| crystal | symmetry | functional | result |
|---|---|---|---|
| C28H26Cl6N4Pt | P-1 | r2SCAN+rVV10 | mean Bader basin volume V_Bader of N 14.4 Å³; mean Bader basin volume V_Bader of H 6.1 Å³; mean Bader basin volume V_Bader of Pt 14.2 Å³; mean Bader basin volume V_Bader of C 10.0 Å³; mean Bader basin volume V_Bader of Cl 29.5 Å³ |
| LaCu3Pd4O12 | Im-3 | r2SCAN+U | mean Bader basin volume V_Bader of La 15.9 Å³; mean Bader basin volume V_Bader of Cu 9.9 Å³; mean Bader basin volume V_Bader of Pd 11.0 Å³; mean Bader basin volume V_Bader of O 10.4 Å³ |
| Mn(OH)Br | C2/m | r2SCAN+U+rVV10 | mean Bader basin volume V_Bader of Mn 11.3 Å³; mean Bader basin volume V_Bader of O 15.2 Å³; mean Bader basin volume V_Bader of H 2.6 Å³; mean Bader basin volume V_Bader of Br 32.8 Å³ |
| C10H8ClN3O2Zn | P-1 | r2SCAN+rVV10 | mean Bader basin volume V_Bader of Zn 10.9 Å³; mean Bader basin volume V_Bader of C 9.4 Å³; mean Bader basin volume V_Bader of O 16.7 Å³; mean Bader basin volume V_Bader of N 11.6 Å³; mean Bader basin volume V_Bader of H 6.0 Å³; mean Bader basin volume V_Bader of Cl 33.7 Å³ |
| CuAsSe | Pbcn | DFT-r2SCAN | mean Bader basin volume V_Bader of Cu 15.2 Å³; mean Bader basin volume V_Bader of As 22.6 Å³; mean Bader basin volume V_Bader of Se 26.4 Å³ |
| NaNpO₃ | Cc | r2SCAN+U | mean Bader basin volume V_Bader of Na 8.8 Å³; mean Bader basin volume V_Bader of Np 15.5 Å³; mean Bader basin volume V_Bader of O 15.8 Å³ |
| Co3C | Pnma | DFT-r2SCAN | mean Bader basin volume V_Bader of Co 9.4 Å³; mean Bader basin volume V_Bader of C 7.8 Å³ |
| Sr₃Fe₂OsO₉ | P-3m1 | r2SCAN+U | mean Bader basin volume V_Bader of Sr 15.8 Å³; mean Bader basin volume V_Bader of Fe 7.2 Å³; mean Bader basin volume V_Bader of Os 9.6 Å³; mean Bader basin volume V_Bader of O 12.4 Å³ |